Computed values

According to DFT (r2SCAN), IrPt3Si2 (P-4m2) has a bulk modulus of 245 GPa.
At the DFT (r2SCAN) level, Ca2PbZrO6 (P-1, no. 2) shows a bulk modulus of 126 GPa.
According to DFT (r2SCAN), α-TiO has a bulk modulus of 208 GPa.
At the DFT (r2SCAN) level, LaPt3Be2 (Imm2, no. 44) shows a bulk modulus of 132 GPa.
At the DFT (r2SCAN) level, Y4O5Te (P-3m1, no. 164) shows a bulk modulus of 127 GPa.
At the r²SCAN+rVV10 level, Ga2GeTe (P-4m2, no. 115) shows a bulk modulus of 56 GPa.
At the r²SCAN+rVV10 level, BaLa3SbTe3 (P4/mmm, no. 123) shows a bulk modulus of 50 GPa.
At the r²SCAN+rVV10 level, Li2HfCl6 (P-31m, no. 162) shows a bulk modulus of 34 GPa.
According to DFT (r2SCAN), Co5Pt4Ga3 (C2/m, no. 12) has a bulk modulus of 201 GPa.
At the DFT (r2SCAN) level, Hf4Rh3Pt9 (Pm-3m, no. 221) shows a bulk modulus of 249 GPa.
According to DFT (r2SCAN), AgCuU2V2O12 (P21/c) has a bulk modulus of 37 GPa.
At the r²SCAN+U level, CuMn3O7 (P-1, no. 2) shows a bulk modulus of 111 GPa.